Crystal	Symmetry	Functional	Result
Ca3Hg2As4	C2/m	r2SCAN	average volume per atom 24.0 Å3/atom
MgSn5Te6	C2/m	vdW-DF3-opt1	theoretical E_g (direct) 0.382 eV